crystal	space group	case	method	average DOS within approximately ±0.4 eV of the Fermi level [states/eV per atom]
trigonal Ti8Al4CN3	P-3m1	Ga_{Al} defect (site 1 of 2), 25% Ga-doped	optB88-vdW	0.445